Simulation summary

Crystal, Space group, Case, experimental value, Method, Remark, Result
LaZrN2, R-3m, "P substituting for N, 1 in 14", -, DFT (r2SCAN), -, substitution energy 1.97 eV
Fe2CoGe, F-43m, -, -, PBEsol+DMFT, -, largest lasting moment of a d shell in the paramagnet 2.490 μB; largest instantaneous moment of a d shell 2.707 μB
Hf2Ge, I4/mcm, "Pd incorporated on the Hf sublattice (Pd_Hf), 1 in 16", -, DFT (r2SCAN), -, substitution energy 1.59 eV
zinc-blende GaN, F-43m, "Cr substituting for Ga, 12.5% Cr", "undoped GaN (zincblende, F-43m): band gap = 3.3 eV (0 K, direct)", PBEsol+U, -, calculated widest gap near the Fermi level 0.539 eV; calculated gap between filled and empty levels 0.000 eV
CaMg5Y4, P4/mmm, "(101) surface, 11.1 Å film", -, DFT (PBEsol), -, work function 3.14 eV
Hg2SnCdSe4, Pmn21, -, -, MACE-MPA-0 (machine-learned potential), without LO-TO splitting, top optical phonon 150 cm-1
GaAu2Sr(11-20) surface, P63/mmc, 11.3 Å film, -, hybrid DFT (HSE06), -, work function 3.54 eV
SnCdRb2Te4(100) surface, I-42m, 4.4 Å film, -, HISS, -, electron affinity 3.36 eV
La2WN4, Fddd, -, -, DFT (PBEsol), -, energy of formation -1.26 eV/atom
Ti4Ir3, R-3, -, -, DFT (PBEsol), -, energy of formation -0.78 eV/atom
Cu2GeS3, Cm, -, -, BEEF-vdW, -, density of states within about 0.4 eV of the Fermi level 0.131 states/eV per atom
ZnHg3Te4, Pmn21, -, -, DFT (PBEsol), -, volume 32.8 Å³/atom
CuSr2P2O8, C2/m, "neutral O self-interstitial (O_i), 26-atom cell", -, PBEsol+DMFT, not the ground state, largest lasting moment of a d shell in the paramagnet 0.859 μB; largest instantaneous moment of a d shell 0.938 μB
AgRh2Hf, P4/mmm, "neutral Hf-on-Ag antisite (Hf_Ag), 32-atom cell, from the pure elements", -, DFT (r2SCAN), -, defect formation energy -2.21 eV
Ti5S4, I4/m, -, -, DFT (r2SCAN), -, density 4.117 g/cm³; mean distance to the nearest neighbour 2.475 Å; lattice constant a 9.388 Å; lattice constant c 3.364 Å; mean distance from S to its 6 nearest neighbours 2.497 Å
CaCu2Zn2, I4/mmm, "Ga substituting for Zn, 1 in 10", -, DFT (PBEsol), -, substitution energy -0.42 eV